Calculated properties

Task: estimate the PBEsol result for Cs$_4$IrO$_4$ in C2/m.
Answer: net spin moment 0.33 Bohr magnetons per atom

Task: estimate the PBEsol+DMFT result for TiCu2Pt2 in I4/mmm.
Answer: highest long-lived on-site d-electron moment in the paramagnetic (PM) phase 0.215 μ_B, max. instantaneous d moment 1.584 μ_B and m*/m$_{band}$ 1.138

Q: What does r2SCAN give for BaTiTa$_2$O$_8$ in P-3m1 (in the BaTiV$_2$O$_8$ lattice) (remark: without LO-TO splitting)?
A: The highest phonon wavenumber at q = 0 (without LO–TO splitting) is 1077 cm-1.

Task: estimate the r2SCAN result for Zr$_6$IrPd in I4/mmm (in the Ti$_6$IrPd lattice).
Answer: 300 K lattice-scattering resistivity in the basal plane 23.59 micro-ohm cm, c-axis resistivity due to electron-phonon scattering at 300 K 47.29 micro-ohm cm, electron-phonon interaction constant lambda 0.748 and electron mean free path at 300 K 3.715 nm

Q: What does MS-B86bl give for ZnTiGa$_2$ in P4/mmm?
A: The formation energy per atom is -0.43 eV/atom.

Q: What does PBEsol give for Mg$_2$ScTi$_3$C$_2$Sn$_2$ in Fmmm?
A: The mean atomic volume is 15.9 Å³ per atom.

Task: estimate the BEEF-vdW result for TiNbMoRu in F-43m.
Answer: mean atomic volume 15.8 Å³ per atom

Task: estimate the HSE06 result for AgCuIn$_2$S$_4$ in I-4.
Answer: calculated minimum direct band gap 1.251 eV

Q: What does vdW-DF-cx give for Pd$_3$Ge in I4/mcm (remark: doubtful: it includes the strain energy of another functional's geometry)?
A: The formation energy per atom is -0.42 eV/atom.

Task: estimate the vdW-DF2 result for CaHgO$_2$ in P6$_3$/mmc.
Answer: formation energy per atom -1.99 eV/atom

Q: What does GFN1-xTB (tight binding) give for B2NP in Pmc21?
A: The incompressibility is 238 GPa.

In the lab, In0.25Ga0.75As (alloy, F-43m) shows a band gap of 1.18 eV (film, strained on GaAs, optical measurement).
Task: estimate the HSE06 result for InGa3As4 in I-42m.
Answer: calculated energy band gap 0.95 eV

Task: estimate the r2SCAN result for PbGeSi$_4$ in Cm.
Answer: lowest zone-center optical phonon frequency (negative if imaginary) 66.59 cm-1, mean κ$_{lat}$ (T = 300 K) 24.77 W/(m K) and κ$_l$,avg (300 K, no isotope scattering) 25.75 W/(m K)

Q: What does PET-OMat-S+D3(BJ) (machine-learned potential) give for GaY4N5 in Imm2?
A: The formation energy per atom is -1.34 eV/atom.

Task: estimate the rVV10 result for Hf2SnSSe5 in Cm (remark: without LO-TO splitting).
Answer: highest phonon wavenumber at q = 0 (without LO–TO splitting) 284 cm-1

Task: estimate the SevenNet-0 (machine-learned potential) result for HfZr$_4$Au in P4/mmm (remark: doubtful: it relaxed to a cell whose proportions differ from the given one's by over 8%).
Answer: mean atomic volume 22.0 Å³ per atom

As measured, RuSi2 (phase not stated) has a formation enthalpy of -16 kcal/mol (298 K).
Q: What does r2SCAN give for RuSi$_2$ in Fm-3m?
A: The formation energy per atom is -0.24 eV/atom.

Q: What does LDA give for ordered PbZnS$_{1.5}$Te$_{0.5}$ in Pm?
A: The calculated energy band gap is 1.43 eV.

Q: What does rSCAN give for Ni$_8$Al$_3$C in P422?
A: The electronic density of states near the Fermi level (within about 0.4 eV) is 0.636 states/eV per atom.

Q: What does r²SCAN+SOC give for HfNb3 in P4/mmm?
A: The electronic density of states near the Fermi level (within about 0.2 eV) is 1.612 states/eV per atom and the Fermi-surface average of v$_F$ is 4.318 10⁵ m/s.

Q: What does HSEsol give for Na$_2$GeN$_2$ in I4/mmm?
A: The mean atomic volume is 16.0 Å³ per atom.

Q: What does PBEsol give for Ga$_2$AlAs$_3$ in P3m1 (ε$_{biax}$ = +3.6% in the (0001) plane)?
A: The ΔE vs. the undeformed cell is 27.76 meV per atom and the average in-plane stress (tensile positive) is 5.093 GPa.

Q: What does WC give for VZn$_3$ in P6$_3$/mmc?
A: The net spin moment is 0.21 Bohr magnetons per atom.

Task: estimate the r2SCAN result for LuVS$_4$ in C2/c.
Answer: formation energy per atom -1.33 eV/atom